Calculated properties

gaseous Ta(O)Me, name: methyloxotantalum / B2GP-PLYP-D3(BJ)//ωB97X-D3(BJ) (remark: not checked against measurements; lacks the spin-orbit correction) / anion vertical detachment energy: 1.21 eV
gaseous SiMe3(NCO), name: (isocyanato)trimethylsilane / CCSD(T)//ωB97X-D3(BJ) (remark: not checked against measurements; the ion is at best metastable) / anion vertical detachment energy: 1.04 eV
gaseous Mo(NtBu)2H, name: bis(tert-butylimido)hydridomolybdenum / B2GP-PLYP-D3(BJ)//ωB97X-D3(BJ) (remark: not checked against measurements; a ground state's spin is unsure; spin-contaminated) / anion vertical detachment energy: 2.32 eV
gaseous W(OH), name: hydroxotungsten / ωB97M-V//ωB97X-D3(BJ) (remark: not checked against measurements) / anion vertical detachment energy: 1.21 eV
gaseous Ru(dmae)2, name: bis(2-dimethylaminoethoxo)ruthenium / ωB97M-V//ωB97X-D3(BJ) (remark: not checked against measurements) / anion vertical detachment energy: 0.25 eV
gaseous IrClBr3, name: tribromochloroiridium / PBE0-D3(BJ)//ωB97X-D3(BJ) (remark: not checked against measurements) / anion vertical detachment energy: 4.42 eV
gaseous ZrCl(OH)3, name: chlorotrihydroxozirconium / PBE0-D3(BJ)//ωB97X-D3(BJ) (remark: not checked against measurements; the ion is at best metastable) / anion vertical detachment energy: 1.48 eV
gaseous IrF(NH2), name: amidofluoroiridium / r²SCAN-D4//ωB97X-D3(BJ) (remark: not checked against measurements) / anion vertical detachment energy: 2.09 eV
gaseous Fe(PF3), name: (trifluorophosphine)iron / r²SCAN-D4//ωB97X-D3(BJ) (remark: not checked against measurements) / anion vertical detachment energy: 1.16 eV
gaseous SOCl, name: chlorooxosulfur / B2GP-PLYP-D3(BJ)//ωB97X-D3(BJ) (remark: not checked against measurements; a ground state's spin is unsure) / anion vertical detachment energy: 4.15 eV
gaseous Mo(CNMe), name: (methyl isocyanide)molybdenum / PBE0-D3(BJ)//ωB97X-D3(BJ) (remark: not checked against measurements) / anion vertical detachment energy: 0.66 eV
gaseous WF4Cl2, name: dichlorotetrafluorotungsten / ωB97M-V//ωB97X-D3(BJ) (remark: not checked against measurements; far from the other functionals) / anion vertical detachment energy: 4.26 eV
gaseous C2H5I, name: iodoethane / ωB97M-V//ωB97X-D3(BJ) (remark: not checked against measurements; spin-contaminated) / anion vertical detachment energy (the anion is in loosely held pieces): 3.06 eV
gaseous WCpH2, name: (cyclopentadienyl)dihydridotungsten / ωB97M-V//ωB97X-D3(BJ) (remark: not checked against measurements) / anion vertical detachment energy: 1.06 eV
gaseous RuI(CO), name: carbonyliodoruthenium / ωB97M-V//ωB97X-D3(BJ) (remark: not checked against measurements; probably a little low, as the bonds to iodine come out too short) / anion vertical detachment energy: 2.81 eV
gaseous CHF2I, name: difluoroiodomethane / ωB97M-V//ωB97X-D3(BJ) (remark: not checked against measurements; spin-contaminated) / anion vertical detachment energy (the anion is in loosely held pieces): 3.35 eV
gaseous SnMe3I, name: iodotrimethyltin / ωB97M-V//ωB97X-D3(BJ) (remark: not checked against measurements; probably a little low, as the bonds to iodine come out too short) / anion vertical detachment energy: 1.94 eV
gaseous Re(O)H, name: hydridooxorhenium / PBE0-D3(BJ)//ωB97X-D3(BJ) (remark: not checked against measurements) / anion vertical detachment energy: 1.50 eV
gaseous TiCl3(OPh), name: trichloro(phenoxo)titanium / ωB97M-V//ωB97X-D3(BJ) (remark: not checked against measurements; far from the other functionals) / anion vertical detachment energy: 3.30 eV
gaseous HfF2(OH)2, name: difluorodihydroxohafnium / CCSD(T)//ωB97X-D3(BJ) (remark: not checked against measurements; the ion is at best metastable) / anion vertical detachment energy: 1.61 eV
gaseous WH2Cl3, name: trichlorodihydridotungsten / PBE0-D3(BJ)//ωB97X-D3(BJ) (remark: not checked against measurements) / anion vertical detachment energy: 3.13 eV
gaseous ReF, name: rhenium monofluoride / PBE0-D3(BJ)//ωB97X-D3(BJ) (remark: not checked against measurements) / anion vertical detachment energy: 1.54 eV
gaseous Si(tBu)F3, name: (tert-butyl)trifluorosilane / PBE0-D3(BJ)//ωB97X-D3(BJ) (remark: not checked against measurements; the ion is at best metastable) / anion vertical detachment energy: 1.66 eV
gaseous Zn(OH)(dmap), name: (1-dimethylamino-2-propoxo)(hydroxo)zinc / ωB97M-V//ωB97X-D3(BJ) (remark: not checked against measurements; the ion is at best metastable) / anion vertical detachment energy: 1.02 eV
gaseous Rh(NMe2)3, name: tris(dimethylamido)rhodium / ωB97M-V//ωB97X-D3(BJ) (remark: not checked against measurements; spin-contaminated) / anion vertical detachment energy: 1.69 eV
gaseous Mo(CO)(NO), name: carbonyl(nitrosyl)molybdenum / r²SCAN-D4//ωB97X-D3(BJ) (remark: not checked against measurements; the double hybrid and the other functionals disagree; not a one-electron transition, so may not be a spectrum's first strong band) / anion vertical detachment energy: 1.26 eV
gaseous CH2NHMe, name: methylaminomethyl radical / r²SCAN-D4//ωB97X-D3(BJ) (remark: not checked against measurements; more diffuse functions might bind the anion more; the ion is at best metastable) / anion vertical detachment energy: -0.08 eV
gaseous NiF, name: nickel monofluoride / ωB97M-V//ωB97X-D3(BJ) (remark: not checked against measurements; a ground state's spin is unsure; an electronic state is unsure; not a one-electron transition, so may not be a spectrum's first strong band) / anion vertical detachment energy: 1.50 eV
gaseous Cu(acac)(NCMe), name: (acetonitrile)(acetylacetonato)copper / r²SCAN-D4//ωB97X-D3(BJ) (remark: not checked against measurements; the ion is at best metastable) / anion vertical detachment energy: 1.06 eV
gaseous Ni(CO)3(NCMe), name: (acetonitrile)tricarbonylnickel / ωB97M-V//ωB97X-D3(BJ) (remark: not checked against measurements) / anion vertical detachment energy (the anion is in loosely held pieces): 1.47 eV
gaseous FeCl2(CO)3, name: tricarbonyldichloroiron / PBE0-D3(BJ)//ωB97X-D3(BJ) (remark: not checked against measurements) / anion vertical detachment energy: 3.64 eV
gaseous FeOCl, name: chlorooxoiron / CCSD(T)//ωB97X-D3(BJ) (remark: not checked against measurements) / anion vertical detachment energy: 2.55 eV